First-principles data

[r²SCAN ΔSCF on r²SCAN+rVV10 geometries] bare monoclinic-phase HfO₂ (-111) substrate, O atom (bonded to H and C, and to Hf of the surface; donating an H bond to O) of intact adsorbed iPrOH, coverage 0.76 per nm² (remark: its lab check passed, but had no case like this): O 1s XPS binding energy referred to the vacuum level of the surface before adsorption and calibrated to a single measured peak = 537.69 eV, XPS chemical shift of O 1s from the substrate component = 2.21 eV, initial-state O 1s chemical shift referenced to the substrate signal = 1.11 eV, final-state contribution to the O 1s core-level shift relative to the substrate peak = 1.10 eV
[HSE06 ΔSCF on r²SCAN+rVV10 geometries] α-cristobalite SiO2(101) with 4.9 single silanols per nm², surface O atom (bonded to Si, and to Ta of the adsorbate; 0.3 Å below the adsorbate-free surface's top heavy atom) beside the adsorbed product of the step O-H* + TaCl5 → O-TaCl4* + HCl, coverage 0.61 per nm² (remark: its lab check passed, but had no case like this; the product may have lower forms): O 1s XPS binding energy referred to the vacuum level of the surface before adsorption and calibrated to a single measured peak = 537.44 eV, XPS chemical shift of O 1s from the substrate component = -0.52 eV
[r²SCAN ΔSCF on r²SCAN+rVV10 geometries] hydroxylated α-Al2O3(1-102), with 4.1 terminal OH and 4.1 bridging OH per nm², surface O atom (bonded to Al, and to Si of the adsorbate; accepting an H bond from O; level with the adsorbate-free surface's top heavy atom) beside the adsorbed product of the step O-H* + SiMe3(NMe2) → O-SiMe3* + HNMe2, coverage 0.82 per nm² (remark: its lab check passed, but had no case like this; the product may have lower forms): O 1s XPS binding energy referred to the vacuum level of the surface before adsorption and calibrated to a single measured peak = 535.28 eV, XPS chemical shift of O 1s from the substrate component = -0.54 eV, initial-state O 1s chemical shift referenced to the substrate signal = -0.68 eV, final-state contribution to the O 1s core-level shift relative to the substrate peak = 0.14 eV